At the PBEsol level, the Cu(Mg) defect in AlB2-type MgB2 (6.25% Cu substitution) shows a density of states within about 0.4 eV of the Fermi level of 0.233 states/eV per atom.
According to r2SCAN, the V(Al) (q = 0) defect in NiGa2Al intermetallic (P21/m) (24 atoms per supercell) has a density of states within about 0.4 eV of the Fermi level of 0.298 states/eV per atom.
At the HISS+SOC level, La3InO3 (C2/m) (remark: doubtful) shows a density of states within about 0.4 eV of the Fermi level of 0.144 states/eV per atom.
At the r2SCAN level, the Ti(W) defect in tungsten boride WB2 (R-3m) (7.14% Ti substitution) shows a density of states within about 0.4 eV of the Fermi level of 0.270 states/eV per atom.